DFT-r2SCAN predicts that VMo₃ [#225] has a D_calc of 9.346 g/cc, a mean distance to the closest neighbouring atom of 2.694 Å, an a of 6.221 Å and an average Mo-site bond length (8 nearest neighbors) of 2.694 Å. DFT-HSE06 gives Rb₂AuCl [#160] a D_calc of 4.112 g/cc, a mean distance to the closest neighbouring atom of 3.410 Å, an a of 4.713 Å, a c-axis lattice parameter of 25.40 Å and an average Cl-site bond length (6 nearest neighbors) of 3.378 Å. DFT-r2SCAN predicts that CsMg₂Hg₂As₃ [#47] has a D_calc of 6.114 g/cc, a mean distance to the closest neighbouring atom of 2.836 Å, an a of 4.464 Å, a lattice constant b of 4.487 Å, a c-axis lattice parameter of 10.95 Å and an average Hg-site bond length (8 nearest neighbors) of 2.966 Å. DFT-r2SCAN predicts that CSi4 [Imma] has a D_calc of 2.507 g/cc, a mean distance to the closest neighbouring atom of 2.159 Å, an a of 3.447 Å, a lattice constant b of 3.726 Å, a c-axis lattice parameter of 25.65 Å and an average C-site bond length (4 nearest neighbors) of 2.027 Å.